* Mg₂Sc₂Au intermetallic in I4/mmm: DFT (PBEsol) lowest ω_opt(Γ) (< 0 if imaginary) 73.28 cm-1
* Cu₂CdGeTe₄ in I-42m: DFT (r2SCAN) V/N 28.7 Å³/atom
* Zr2CoSi2 in C2/m, -0.75% uniaxial strain along [001]: SevenNet-0 (machine-learned potential) V/N 16.1 Å³/atom
* GeSnSTe in P4/mmm: DFT (r2SCAN) V/N 26.4 Å³/atom
* Pt₄NiAg intermetallic in P4/mmm, spins alternating (110) planes: BEEF-vdW net spin moment 0.00 μ_B/atom
* cesium mercury phosphide (Cs₄HgP₂) in R-3m: vdW-DF-cx conduction-band effective mass 0.33 m_0
* Sc₄Sb₂BiP in P-3m1: r²SCAN+SOC V/N 24.2 Å³/atom
* Be₂F₃I in Cm, +1.5% uniaxial strain along [010]: HSE06+D3 maximum first-shell Be–neighbour separation r_max 1.572 angstrom, average transverse strain -0.359 %
* terbium platinum carbide (TbPtC₂) in Amm2, -1% uniaxial strain along [100]: DFT (PBEsol) length of lattice vector a 3.557 angstrom, cell parameter along the b axis 4.702 angstrom, length of lattice vector c 6.431 angstrom, volumetric mass density 11.67 g cm⁻³, ⟨d_NN⟩ 1.881 angstrom, d_min(C–first shell) 1.374 angstrom
* SrMnP2 in I4/mmm, at 1.5 GPa: WC D(E) averaged from about 0.2 eV below to about 0.2 eV above E_F 0.874 states/eV per atom, largest atomic spin magnetic moment 2.044 μB
* HfTaSi₄C₆ in Cm: hybrid DFT (HSE06) (remark: doubtful: it includes the strain energy of another functional's geometry) E_f -0.03 eV per atom
* RhCoInAl intermetallic in F-43m: DFT (r2SCAN) (remark: doubtful: the cells may be in different spin or electronic states, so their differences needn't come from the stated change) bulk modulus K 182 GPa